PBEsol run on BaAgAsO₄ in Cmcm finished: min. optical phonon freq. at Γ (imag. as negative) = 31.69 cm-1, average high-frequency dielectric constant = 3.835, mean long-wavelength refractive index = 1.958
MACE-MPA-0 (machine-learned potential) run on LuZr2N3 in I4/mmm finished: min. optical phonon freq. at Γ (imag. as negative) = 135.8 cm-1
optB88-vdW run on Ta₂CSb in P6₃/mmc finished: min. optical phonon freq. at Γ (imag. as negative) = 71.74 cm-1
r2SCAN+D3(BJ) run on In4Te2SeS in R3m finished: min. optical phonon freq. at Γ (imag. as negative) = 18.64 cm-1
PBEsol run on Ta₂Nb₂CN in P3m1, +2% equibiaxial strain in (112̄0) finished: min. optical phonon freq. at Γ (imag. as negative) = 66.24 cm-1
PET-OMAD-S (machine-learned potential) run on SrMgCd₂Zn₂ in P3̄m1 finished: min. optical phonon freq. at Γ (imag. as negative) = 60.47 cm-1
SevenNet-0 (machine-learned potential) run on LaAuCu₂ in R3m finished: min. optical phonon freq. at Γ (imag. as negative) = 77.81 cm-1
PET-OMAD-S (machine-learned potential) run on TaNb₂W₃ in Amm2 finished: min. optical phonon freq. at Γ (imag. as negative) = 133.9 cm-1
HSE06+D3(BJ) run on Mo₂S₂SeTe in Cm, -2% equibiaxial strain in (100) finished: min. optical phonon freq. at Γ (imag. as negative) = 121.6 cm-1
r2SCAN run on cobalt monosilicide in Immm finished: min. optical phonon freq. at Γ (imag. as negative) = 184.9 cm-1
r2SCAN run on BaSr₃Cl₄I₄ in I4mm, using the BaSr₃Cl₄Br₄ cell parameters finished: min. optical phonon freq. at Γ (imag. as negative) = 29.39 cm-1, average high-frequency dielectric constant = 3.552, mean long-wavelength refractive index = 1.885, optical anisotropy Δn (ne − no) = -0.059
PBEsol run on TiTa₅Pt₂ in P4̄m2 finished: min. optical phonon freq. at Γ (imag. as negative) = 77.30 cm-1, basal-plane resistivity due to electron-phonon scattering at room temperature = 112.0 micro-ohm cm, ρph(300 K) along c = 105.0 micro-ohm cm, λep = 0.817, 300 K electron mean free path = 2.882 nm
PBEsol run on Sn₇SSe₅Te in R3m finished: min. optical phonon freq. at Γ (imag. as negative) = 28.71 cm-1
PBEsol run on SrCaAuSb in F4̄3m, uniaxial [100] strain of +1.5% finished: min. optical phonon freq. at Γ (imag. as negative) = 38.52 cm-1
PBEsol run on Cd₄Hg₂SSe₅ in P3m1 finished: min. optical phonon freq. at Γ (imag. as negative) = 18.56 cm-1
r2SCAN run on AgAuSn₈ in C222 finished: min. optical phonon freq. at Γ (imag. as negative) = 26.63 cm-1